Computed values

YZr₂Rh₂ intermetallic (space group I4/mmm) by r²SCAN → reflectance dip wavelength 500 nm, reflectivity at the dip wavelength 42 %
TaPdZn₂ intermetallic (space group P4/mmm) by r²SCAN → reflectance dip wavelength 450 nm, reflectivity at the dip wavelength 40 %
CaTiIr₂Ga intermetallic (space group I-4m2) by r²SCAN → reflectance dip wavelength 410 nm, reflectivity at the dip wavelength 43 %
Cu₆ZnIn intermetallic (space group P-6m2) by r²SCAN → reflectance dip wavelength 400 nm, reflectivity at the dip wavelength 41 %
Mg₃Ag₄In intermetallic (space group P4/mmm) by r²SCAN → reflectance dip wavelength 750 nm, reflectivity at the dip wavelength 52 %
full-Heusler Rh₂FeSn (space group Fm-3m) by r²SCAN → reflectance dip wavelength 520 nm, reflectivity at the dip wavelength 51 %
PrAgSn (space group P63mc) by r²SCAN → reflectance dip wavelength 400 nm, reflectivity at the dip wavelength 45 %
Sc6TeSe2S3 (space group C2/m) by r²SCAN → reflectance dip wavelength 420 nm, reflectivity at the dip wavelength 17 %